| Formula | Space group | Case | Functional | Result |
|---|---|---|---|---|
| CrPt<sub>2</sub>Al<sub>4</sub> | #166 | - | r2SCAN | energy of formation -0.9 eV per atom |
| MnFe<sub>2</sub>PtNi<sub>2</sub> | #12 | - | PET-OMat-S (machine-learned potential) | lowest optical phonon at the zone centre (negative if imaginary) 117.7 cm⁻¹ |
| Lu<sub>4</sub>CO<sub>3</sub> | #65 | -4.5% (001) biaxial strain | PBEsol | volume 12 Å³ per atom |
| BeCu4S5 | R3m | +1% biaxial strain in the (11-20) plane | PBEsol | density of states within about 0.2 eV of the Fermi level 0.625 states/eV per atom; energy relative to the unstrained cell 1.243 meV/atom; mean in-plane stress, positive in tension 1.302 GPa |